Hf2S2SeTe [No. 6], -1% [010] uniaxial strain; PBE+D3(BJ); d_max from Te to its first coordination shell 2.940 Å; mean transverse normal strain 0.306 %
L12 Ni3Ge; r2SCAN+rVV10; second-order elastic constant C44 124.2 GPa; ν_H 0.303; polycrystalline longitudinal elastic wave velocity v_l 6.149 km s⁻¹; polycrystalline transverse sound velocity 3.272 km s⁻¹; Θ_D (elastic) 490.2 K [observed: C44 = 103 GPa (L12)]